Task: estimate the r2SCAN result for Sn4S5Se3 (space group No. 8) (Cm-type order, 54% pairs of dissimilar atoms) (remark: doubtful: it includes the strain energy of another functional's geometry).
Answer: total energy with respect to the Cm configuration with 33% unlike-atom pairs -4.098 meV atom⁻¹

Q: What does optB88-vdW give for Hf4Se5Te3 (space group Cm) (Cm order with 54% unlike pairs) (remark: doubtful: it includes the strain energy of another functional's geometry)?
A: The total energy with respect to the Cm configuration with 33% unlike-atom pairs is -2.591 meV atom⁻¹.

Task: estimate the PBE result for SnSi3Ge4 (space group No. 8) (Cm-type order, 42% pairs of dissimilar atoms).
Answer: total energy with respect to the Cm configuration with 33% unlike-atom pairs -0.371 meV atom⁻¹

Task: estimate the LDA result for Sn2S3Se (space group No. 8) (Cm-type order, 38% pairs of dissimilar atoms) (remark: doubtful: it includes the strain energy of another functional's geometry).
Answer: total energy with respect to the Cm configuration with 33% unlike-atom pairs 0.866 meV atom⁻¹